Simulation summary

[r2SCAN+D3(BJ)-ATM] AsS₂ (C2, no. 5), ultrathin sheet, 3 layers: electron band mass = 1.32 m0
[rMS-RPBEl] La3GaAl4O12 (Cm): electron band mass = 0.55 m0
[LDA] TiSnPtS6 (R3), sheet, 3 layers: electron band mass = 0.91 m0
[r²SCAN] SrNa₂SeS (C2/m, no. 12): electron band mass = 0.27 m0
[r²SCAN] Al₂Ga₃Sb₃Se₃ (Pmm2, no. 25): electron band mass = 0.18 m0
[r²SCAN] CaMgV4O10 (Amm2): electron band mass = 3.14 m0
[rev-vdW-DF2] InSiS3 (C2/m): electron band mass = 0.66 m0
[LDA] SrCaAg₂O₄ (P1̄, no. 2): electron band mass = 0.33 m0
[r²SCAN] Li₂RaSnSe₄ (I4̄2m, no. 121): electron band mass = 0.49 m0
[GGA-PBEsol] TiGeN2O (Cc) (remark: doubtful): electron band mass = 2.09 m0
[r2SCAN+rVV10] NaCoNi₂O₆ (C2/m, no. 12): electron band mass = 3.00 m0
[r2SCAN+D4+SOC] CsLiCu2Br4 (I222): electron band mass = 0.53 m0
[r²SCAN] WSSe (Pmma), sheet, 2 layers: electron band mass = 0.43 m0
[GGA-PBEsol] Sr₂YScAg₂S₂Se₄ (C2/m, no. 12): electron band mass = 0.75 m0
[r²SCAN] Ba₂SnGeO₆ (P2₁, no. 4): electron band mass = 0.45 m0
[PBEsol+D3] CdSnO₃ (cadmium metastannate) (R3c, no. 161): electron band mass = 0.14 m0
[r²SCAN] CuAlSTe (Cc, no. 9) (remark: doubtful): electron band mass = 0.25 m0
[r²SCAN] Al₆P₂As₃Sb (Pmm2, no. 25) (remark: doubtful): electron band mass = 0.32 m0
[GGA-PBEsol] Cs₂SnBr₄I₂ (I4/mmm, no. 139): electron band mass = 0.28 m0
[LDA] SrCu₂SiS₄ (I4̄2m, no. 121) (remark: doubtful): electron band mass = 0.25 m0
[r²SCAN] Zn2SnSiN4 (Pmn21): electron band mass = 0.22 m0
[HSE12s] CrSeI (P2₁/m, no. 11), ultrathin sheet, 1 layer: electron band mass = 0.50 m0
[vdW-DF2] Mg₄SnTeSe₄ (Cm, no. 8): electron band mass = 0.96 m0
[GGA-PBEsol] LaYO₄ (Cm, no. 8): electron band mass = 1.23 m0